DFT results

ordered Hf1.5Ti0.5Zn in P4mm / r2SCAN / average Bader volume per Hf atom 19.0 Å³ / average Bader volume per Ti atom 13.2 Å³ / average Bader volume per Zn atom 20.1 Å³
Ba2InNbO6 in P4/mmm / r2SCAN / bulk elastic modulus 149 GPa
Tl3UPu3Te8 in R-3m / r2SCAN+rVV10 / Pu 6d orbital occupancy per atom 2.1 / Pu 5f orbital occupancy per atom 5.4 / mean energy of the filled plutonium 5f states measured from the Fermi level -1.00 eV / Te 5s orbital occupancy per atom 1.6 / mean energy of the filled tellurium 5s states measured from the Fermi level -10.72 eV / Te 5p orbital occupancy per atom 4.3
RbSn2Cl5 in I4/mcm / r2SCAN+rVV10 / zz component of the Rb electric-field-gradient tensor in its principal axis system 0.83 ×10²¹ V/m² / Rb quadrupolar asymmetry parameter ηQ 0.00 / abs(CQ) for Rb 2.67 MHz / highest NQR transition frequency for Rb 1.34 MHz / zz component of the Sn electric-field-gradient tensor in its principal axis system 14.3 ×10²¹ V/m² / Sn quadrupolar asymmetry parameter ηQ 0.76
LaNi2Zn in R-3m / r2SCAN / ΔHf -0.36 eV/atom
BaRhZn2 in R-3m / r2SCAN / reflectance at 450 nm 57 % / reflectance at 550 nm 53 % / reflectance at 633 nm 57 % / reflectance at 650 nm 57 %
Ca2LaZn4 in Immm / r2SCAN / average Bader volume per Ca atom 16.9 Å³ / average Bader volume per La atom 24.4 Å³ / average Bader volume per Zn atom 28.9 Å³
RbBr2F11 in I4/mcm / HSE06 / theoretical Eg^dir 4.46 eV / bandgap calculated with spin–orbit coupling (SOC) 4.42 eV
TaVB2 in Amm2 / r2SCAN / CIE L* 75 / color coordinate a* 5 / color parameter b* 5 / CIELAB chroma 7
NpBrCl4 in P-1 / r2SCAN+rVV10 / net magnetization 0.33 μ_B/atom
Br2F5 in P-1 / r2SCAN+rVV10 / ΔHf -0.87 eV/atom
MnScCl5 in C2/c / r2SCAN+U+rVV10 / Mn 3d orbital occupancy per atom 5.2 / occupied Mn 3d band centre relative to the VBM -2.39 eV / Sc 3d orbital occupancy per atom 1.5 / Cl 3p orbital occupancy per atom 5.5 / occupied Cl 3p band centre relative to the VBM -1.80 eV
Cd3AsI2Cl in Pm / r2SCAN+rVV10 / I 5p orbital occupancy per atom 5.6 / occupied I 5p band centre relative to the VBM -2.28 eV / Cl 3p orbital occupancy per atom 5.7 / occupied Cl 3p band centre relative to the VBM -3.45 eV
C10H8N2O6V2Zn in P-1 / r2SCAN+rVV10 / N 2p orbital occupancy per atom 3.7 / occupied N 2p band centre relative to the VBM -4.29 eV / H 1s orbital occupancy per atom 0.7 / occupied H 1s band centre relative to the VBM -5.63 eV / Zn 3d orbital occupancy per atom 9.9 / occupied Zn 3d band centre relative to the VBM -4.35 eV
FeRhPt2 in I4/mmm / r2SCAN / saturation magnetic polarisation Js 1.04 T / P(EF) -7 %
TlMgScCl6 in P-31c / r2SCAN+rVV10 shifted to the HSE06 gap / n⊥c (λ = 589 nm) 1.82 / real part of the refractive index for E ∥ c at 589 nm 1.84